{"formula": "otherwise clean Si(001)-2×1 with one Sb atom substituted at the nearest equivalent top-layer site that is not bonded to the site", "case": "reaction Cl* + H* → HCl(g) (recombinative desorption) at neighbouring atoms of two dimers in one row (Si-Cl and Si-H), 2.36 nm² cell", "xc": "rev-vdW-DF2//r2SCAN+rVV10", "remark": "not checked against measurements", "reaction energy with products at infinite separation [eV]": 2.44}
{"formula": "otherwise bare InAs(110)", "case": "reaction Cl* + H* → HCl(g) (recombinative desorption) at two top atoms that face each other across a trough (In-Cl and As-H), 1.57 nm² cell", "xc": "r2SCAN+rVV10", "remark": "not checked against measurements", "reaction energy with products at infinite separation [eV]": 1.05, "energy change of reaction up to the adsorbed products [eV]": 0.48, "product desorption energy [eV]": 0.57}
{"formula": "the reaction O2* → 2 O* on Ir(111) precovered with 7.8 Cl per nm²", "case": "1.03 nm² cell", "xc": "optB88-vdW//rev-vdW-DF2", "remark": "not checked against measurements; the layer rearranges into a higher form than its reference, and a lower one may exist; the search may have missed a lower arrangement of the layer", "Δ_rE for separately adsorbed species [eV]": -1.15}
{"formula": "decomposition of chemisorbed or physisorbed HfH(NH₂) to surface-bound Hf(NH₂) and H on Hf/N-terminated HfN(100)", "xc": "r2SCAN+rVV10//rev-vdW-DF2", "remark": "this method puts whole depositions too far uphill", "Δ_rE for separately adsorbed species [eV]": 0.86}